Computed values

Within PBEsol, the Cr-Pt-Au compound CrPt$_4$Au$_3$ (No. 139) is found to have a DOS near E$_F$ (about ±0.2 eV) of 0.771 states/eV per atom, a degree of spin polarisation around E$_F$ of 25.30 % and a largest local spin magnetic moment μ$_{spin}$ of 2.720 μ_B.
Within SOGGA, MnGaGe (manganese gallium germanide) (No. 129) (+2% biaxial strain in the (001) plane) is found to have a DOS near E$_F$ (about ±0.2 eV) of 0.735 states/eV per atom, a degree of spin polarisation around E$_F$ of -55.54 % and a largest local spin magnetic moment μ$_{spin}$ of 1.746 μ_B. Experiment gives unstrained MnGaGe (Cu2Sb type, P4/nmm) an ordered moment of 1.66 μB (for Mn, M(I) site).
the Co-Pt-Ni compound Co$_3$PtNi$_2$ (No. 10) (+0.75% uniaxial strain along [010]) was studied in HSE06, where its DOS near E$_F$ (about ±0.2 eV) equals 0.289 states/eV per atom, its degree of spin polarisation around E$_F$ equals -29.19 % and its largest local spin magnetic moment μ$_{spin}$ equals 2.240 μ_B.
Hf$_2$Ge (hafnium germanide) (No. 140) (-1.6% biaxial strain in the (110) plane) was studied in r2SCAN, where its DOS near E$_F$ (about ±0.2 eV) equals 0.369 states/eV per atom and its average of the two in-plane principal stresses (tension taken as positive) equals -4.903 GPa.
Co$_3$B$_2$ (cobalt boride) (No. 74) (on the lattice of Ir3B2) was studied in PBEsol, where its DOS near E$_F$ (about ±0.2 eV) equals 0.907 states/eV per atom, its degree of spin polarisation around E$_F$ equals -32.05 % and its largest local spin magnetic moment μ$_{spin}$ equals 0.710 μ_B.
Within HSE06, the La-Pt-Au-In compound La$_3$Pt$_2$AuIn$_3$ (No. 189) is found to have a DOS near E$_F$ (about ±0.2 eV) of 0.519 states/eV per atom.
CoVO$_4$ (cobalt vanadium oxide) (No. 65) (+2% biaxial strain in the (100) plane, other dimensions held) was studied in r2SCAN, where its DOS near E$_F$ (about ±0.2 eV) equals 0.371 states/eV per atom, its strain energy E$_s$ equals 14.07 meV per atom and its average of the two in-plane principal stresses (tension taken as positive) equals 12.21 GPa.
Within WC, delta′-dititanium nitride (-1.2% uniaxial strain along [001]) is found to have a DOS near E$_F$ (about ±0.2 eV) of 0.447 states/eV per atom, a strain energy E$_s$ of 1.604 meV per atom and a tension-positive uniaxial stress of -3.423 GPa.
Zr$_4$N (zirconium nitride) (No. 64) was studied in PBEsol, where its DOS near E$_F$ (about ±0.2 eV) equals 0.767 states/eV per atom.
Within HSE06, Ti$_2$AlC MAX phase (No. 194) (+4.5% biaxial strain in the (10-10) plane) is found to have a DOS near E$_F$ (about ±0.2 eV) of 0.247 states/eV per atom, a strain energy E$_s$ of 56.12 meV per atom and an average of the two in-plane principal stresses (tension taken as positive) of 13.28 GPa.
U$_2$BiN$_2$ (uranium bismuth nitride) (No. 139) (+0.8% biaxial strain in the (001) plane) was studied in PBEsol, where its DOS near E$_F$ (about ±0.2 eV) equals 1.693 states/eV per atom, its degree of spin polarisation around E$_F$ equals 96.83 %, its largest local spin magnetic moment μ$_{spin}$ equals 1.194 μ_B, its strain energy E$_s$ equals 1.801 meV per atom and its average of the two in-plane principal stresses (tension taken as positive) equals 1.813 GPa.
NbMoN2 (P-3m1) was studied in LDA, where its DOS near E$_F$ (about ±0.2 eV) equals 0.400 states/eV per atom and its average electron speed at the Fermi level equals 5.971 10⁵ m/s.
Ta$_2$SnTe$_6$ (tantalum tin telluride) (No. 12) was studied in PBEsol, where its DOS near E$_F$ (about ±0.2 eV) equals 0.464 states/eV per atom.
Within optB88-vdW, the La-Co-Zn compound LaCoZn (No. 189) is found to have a DOS near E$_F$ (about ±0.2 eV) of 0.697 states/eV per atom.
Within PBEsol, the Ta-Pd-Pt compound Ta$_6$PdPt (No. 200) (-1.6% uniaxial strain along [111]) is found to have a DOS near E$_F$ (about ±0.2 eV) of 1.034 states/eV per atom, a strain energy E$_s$ of 2.870 meV per atom and a tension-positive uniaxial stress of -3.369 GPa.
SrMoS$_3$ (strontium molybdenum sulfide) (No. 221) (at 4.5 GPa) was studied in BEEF-vdW, where its DOS near E$_F$ (about ±0.2 eV) equals 0.520 states/eV per atom.